Formula & Space group & System & Theory & Remark & Result \\
\hline
cubic Sc2O3 & Ia-3 & interstitial Na & r²SCAN with HSE06 band edges & further charges may be stable & number of unpaired electrons in the +1 charge state 0.00; number of unpaired electrons in the 0 charge state 1 \\
orthorhombic silicon diarsenide & Pbam, #55 & S-for-As substitution (S_As), Wyckoff site 4h, x = 0.05, y = 0.89, z = 0.5 & HSE & further charges may be stable & transition level ε(+/-) measured from the VBM 1.44 eV; transition level ε(+/-) measured down from the CBM 0.06 eV \\
AlV₃O₉ (aluminum vanadium oxide) & C2/c, #15 & - & r²SCAN & - & formation enthalpy -2.65 eV per atom \\
Y₆RuI₁₀ (yttrium ruthenium iodide) & P1̄, #2 & (011) surface plane, terminated by I over I, I, Y, Y and Y & r²SCAN+rVV10 & - & shift of the outer I atoms toward the vacuum, relative to the slab midplane 0.03 Å \\
cubic yttrium sesquioxide & Ia3̄, #206 & Zr-for-Y substitution paired with an O-site vacancy (Zr_Y–V_O) & HSE & shallow levels aren't counted & most positive stable charge state 3 e; lower limit of the stable charge-state range -2 e \\
BaBiO(BO₃) & Pnma, #62 & (100) surface plane, terminated by BiO₃B over O & r²SCAN & - & shift of the outer B atoms toward the vacuum, relative to the slab midplane -0.26 Å; shift of the outer Bi atoms toward the vacuum, relative to the slab midplane 0.04 Å \\
intermetallic HfAu(001) surface & P4/nmm, #129 & terminated by Au over Hf & r²SCAN & - & surface formation energy 1.49 J m⁻² \\
VCr2AlB4 & Pmmm & (100) surface, ending in Cr2B2 over VAlB2 and, on the other side, ending in VAlB2 over Cr2B2 & r²SCAN & - & mean specific surface energy 3.36 J m⁻²; directionally averaged mean tensile surface stress f 1.8 N/m \\
monoclinic RbTaO3 & C2/m & Ti on Ta's site, site 4h at 0 0.19 0.5 & r²SCAN with HSE06 band edges & - & number of unpaired electrons in the +2 charge state 1; number of unpaired electrons in the +1 charge state 0.00; number of unpaired electrons in the 0 charge state 1; number of unpaired electrons in the -1 charge state 0.00; number of unpaired electrons in the -2 charge state 1 \\
YMgIn₀.₂₃₈Al₀.₇₆₂ & P6̄2m, #189 & random mixed crystal & r²SCAN & - & average first-neighbour Y–Al interatomic distance 3.17 Å; average first-neighbour Y–In interatomic distance 3.21 Å; average first-neighbour Mg–Al interatomic distance 2.88 Å; average first-neighbour Mg–In interatomic distance 2.92 Å \\
Sc₀.₂₅Al₀.₇₅N & P6₃mc, #186 & random mixed crystal & r²SCAN & - & average first-neighbour Al–N interatomic distance 1.91 Å; average first-neighbour Sc–N interatomic distance 2.07 Å \\
CoNi₇Si₈ (cobalt nickel silicide) & P1̄, #2 & (010) surface plane, terminated by Ni over Si, Si, Ni, Ni, Si and Ni & r²SCAN & - & surface formation energy 2.01 J m⁻² \\
UH₁₂C₈O₆(001) surface & P1̄, #2 & terminated by a half-occupied layer of U over O & r²SCAN+rVV10 & - & surface formation energy 0.93 J m⁻² \\
Sr₃CaCu₄O₈ (strontium calcium copper oxide) & Pmmm, #47 & (010) surface plane, terminated by a half-occupied layer of Cu₄O₄ over Sr₃CaO₄ & r²SCAN & - & site-projected magnetic moment of the outermost Cu atoms 0.40 Bohr magnetons \\
PdH2S4O14 & P21/c & (101) surface, ending in O (out of SO3) over H, SO (out of SO3), half a plane of O, half a plane of O, O, half a plane of O, 2 O (out of SO3), S, H, Pd, S, SO2 (out of SO3) and 2 O, from the bulk band edges & HSE & - & E_vac − E_VBM 8.49 eV \\
lanthanum monosilicate & C2/c, #15 & N-for-O substitution (N_O), Wyckoff site 8f, x = 0.2, y = 0.44, z = 0.43 & HSE & - & transition level ε(+/0) measured from the VBM 1.10 eV; transition level ε(+/0) measured down from the CBM 4.46 eV; transition level ε(0/-) measured from the VBM 2.22 eV; transition level ε(0/-) measured down from the CBM 3.35 eV \\
FeAl2O4 & I41/amd & (110) surface, ending in half a plane of Fe over 2 O & r²SCAN+U & - & site-projected magnetic moment of the outermost Fe atoms 3.23 Bohr magnetons \\
Pd2B & Pnnm & (100) surface, ending in half a plane of B over 2 Pd & r²SCAN & - & isotropic part of the surface stress tensor (positive for tension) 1.3 N/m \\
Bi₁₀O₁₂(SeO₄)₃ & C2, #5 & F-for-O substitution (F_O), 4c position, (x, y, z) = (0.22, 0.28, 0.31) & HSE & - & transition level ε(+/-) measured from the VBM 1.92 eV; transition level ε(+/-) measured down from the CBM 1.99 eV \\
D022 VNi₃(101) surface & - & terminated by Ni over V & r²SCAN & - & workfunction 4.64 eV \\
Sc₆WO₁₂ (scandium tungsten oxide) & R3̄, #148 & Sc-site vacancy (V_Sc), defect formation energy minimized over growth conditions & r²SCAN with HSE06 band edges & - & midgap formation energy 3.04 eV \\
Cs₂PdH₄ (cesium palladium hydride) & P4₂/mnm, #136 & (201) surface plane, terminated by H over a half-occupied layer of Cs, H and Pd & r²SCAN+rVV10 & - & shift of the outer H atoms toward the vacuum, relative to the slab midplane -0.12 Å \\
CsCuS₄ (cesium copper sulfide) & P2₁2₁2₁, #19 & Cu-site vacancy (V_Cu) & r²SCAN+rVV10 with HSE06 band edges & From another starting structure this defect rearranged the whole cell, so a lower form exists, its energies are upper limits, and its levels may be wrong & number of unpaired electrons in the +1 charge state 0.00; number of unpaired electrons in the 0 charge state 1; number of unpaired electrons in the -1 charge state 0.00 \\
Cu2SiSe3 & Cc & Mg on Cu's site, site 4a at 0 0.09 0, in the growth that favours it most & r²SCAN with HSE06 band edges & - & E_form at the VBM (q = +1) 0.25 eV; E_form at the VBM (q = 0) 1.64 eV; E_form at the VBM (q = -1) 3.26 eV \\
Ba₂YGaTe₅ (barium yttrium gallium telluride) & Cmc2₁, #36 & - & r²SCAN+rVV10 with HSE06 band edges & - & p-type Fermi-level pinning energy relative to the valence band maximum 0.04 eV; n-type pinning energy below the conduction band minimum -0.46 eV \\
U2SbN2 & I4/mmm & (101) surface, ending in U over N & r²SCAN & - & surface formation energy 1.21 J m⁻² \\
elemental silicon & - & Au on a lattice site paired with S on a lattice site (Au_Si–S_Si) & r²SCAN & - & binding energy of the complex (positive means attraction) for (Au_Si-S_Si)⁺ from Au_Si⁰ + S_Si⁺ 1.61 eV; binding energy of the complex (positive means attraction) for (Au_Si-S_Si)⁰ from Au_Si⁻ + S_Si⁺ 1.78 eV; binding energy of the complex (positive means attraction) for (Au_Si-S_Si)⁻ from Au_Si⁻ + S_Si⁰ 1.60 eV \\
intermetallic ThPtIn(101̄0) surface & P6̄2m, #189 & terminated by Th over Pt & r²SCAN & - & workfunction 3.19 eV \\
Sr5CaAl2O8F2 & Fmm2 & F vacancy & DD-RSH-CAM & - & transition level ε(+/0) measured from the VBM 4.74 eV; transition level ε(+/0) measured down from the CBM 3.06 eV; transition level ε(0/-) measured from the VBM 5.99 eV; transition level ε(0/-) measured down from the CBM 1.81 eV \\
MgHg₂S₃ (magnesium mercury sulfide) & Imm2, #44 & Cr-for-Mg substitution (Cr_Mg) & r²SCAN+rVV10 with HSE06 band edges & - & transition level ε(2+/+) measured from the VBM 0.55 eV; transition level ε(2+/+) measured down from the CBM 0.99 eV; transition level ε(+/0) measured from the VBM 1.16 eV; transition level ε(+/0) measured down from the CBM 0.38 eV \\
tetragonal spinel copper manganite(001) surface & - & terminated by a half-occupied layer of Cu over 2 O & r²SCAN & - & shift of the outer Cu atoms toward the vacuum, relative to the slab midplane -0.67 Å \\
intermetallic NiBi₃ & Pnma, #62 & neutral Bi-site vacancy (V_Bi), Wyckoff 4c, x = 0.38, y = 0.25, z = 0.08, bismuth-rich & r²SCAN+rVV10 & - & ΔEf without atomic relaxation 0.63 eV; change in net magnetisation 0.0 Bohr magnetons \\